{"compound": "Sc2RhGa", "space_group": "Fm-3m", "method": "r2SCAN", "density [g/cm³]": 6.17, "energy above competing phases [meV/atom]": 61, "cohesive energy [eV/atom]": 4.90, "states at Fermi level [per eV per atom]": 0.50}
{"compound": "KCu5S3", "space_group": "Aem2", "method": "r2SCAN", "energy of formation [eV/atom]": -0.4}
{"compound": "LaFeGe3", "space_group": "I4mm", "method": "r2SCAN", "largest atomic moment [μB]": 1.71, "magnetisation [T]": 0.14, "size of the spin polarisation at Fermi level [%]": 6, "lead of parallel spins over the best other order [meV per magnetic atom]": 47}
{"compound": "AlAs (0.8 µm, 5e15 cm⁻³ doping)", "method": "diode avalanche simulation with ionisation coefficients from HSE06-matched PBE bands and PBE phonons", "breakdown voltage [V]": 38.6}